Computed values

Crystal, Symmetry, Functional, Mean energy of the filled tellurium 5p states measured from the valence band edge [eV]
Ca2 Sn3 Sr1 Te6, No. 12, r²SCAN+rVV10, -2.41